## Ti2Pd2GaSb [Pmm2]
DFT-r2SCAN results
ΔE relative to the I-42d configuration: 16.23 meV per atom

## CuGaO2 [C2], I-4 ordering
DFT-PBEsol results
remark: doubtful: a label or description may not fit the structure that was computed
ΔE relative to the I-42d configuration: -6.920 meV per atom